Within r²SCAN+rVV10, Rb2TcBr6 (space group Fm-3m) is found to have an electrons per atom (filled shells, Rb 4p) of 6.0, a band centre from the valence band top (filled shells, Rb 4p) of -9.36 eV, an electrons per atom (filled shells, Tc 4d) of 5.3, a band centre from the valence band top (filled shells, Tc 4d) of -2.64 eV, an electrons per atom (filled shells, Br 4p) of 5.4 and a band centre from the valence band top (filled shells, Br 4p) of -1.64 eV.
Mg2RhPd2Zn5 (space group P4/mbm) was studied in r2SCAN meta-GGA, where its states at the Fermi level equals 0.32 per eV per atom.
Within r²SCAN+rVV10, C₅H₈N₄O₄ (space group Cc) is found to have an elastic constant (C46) of -4.1 GPa.
Within r²SCAN+rVV10, YSbTe (space group I4/mmm) is found to have an energy of formation of -1.29 eV per atom.